Computed values

CaRhSn5 (space group P4/mmm, #123)
functional: r²SCAN
shortest Rh–Sn bond length: 2.79 Å
shortest Ca–Sn bond length: 3.30 Å

Li5InCl8 (space group F-43m, #216)
functional: r²SCAN
shortest Li–Cl bond length: 2.37 Å
shortest In–Cl bond length: 2.39 Å

beryllium (Be) (space group P63/mmc, #194)
functional: r²SCAN
first-neighbor distance r(Be–Be): 2.21 Å

Y5Ni2Sn (space group I4/mcm, #140)
functional: r²SCAN
first-neighbor distance r(Ni–Ni): 2.77 Å
shortest Y–Ni bond length: 2.87 Å
shortest Y–Sn bond length: 3.27 Å